Compound; Space group; Method; Remark; Formation energy referenced to the Pmm2 phases of Ni₆CuIn₅ and Ni₆CuAu₅ [meV/atom]
Ni₆CuIn₃Au₂; #25; r²SCAN; doubtful: it includes the strain energy of another functional's geometry; 4.985
Ni₆CuIn₂Au₃; #25; PET-OMat-S (machine-learned potential); doubtful: the cell and its end members may not have kept one structure; -39.62